Calculated properties

Q: What does MS-PBEl give for a BaNiGe(100) slab (#62) (11.7 Å thick film) (remark: doubtful: it includes the strain energy of another functional's geometry)?
A: The surface energy is 0.65 J/m².

Task: estimate the HSE result for a MgS₂(001) slab (#205) (15.2 Å thick film).
Answer: surface energy 0.41 J/m²

Task: estimate the HSE result for the (010) surface of Mg2CdZnSe4 (Cm) (8.3 Å film).
Answer: surface energy 0.35 J/m²

Task: estimate the GGA-PBEsol result for an Ag₃Cu₇(110) slab (#123) (8.0 Å thick film).
Answer: surface energy 1.47 J/m²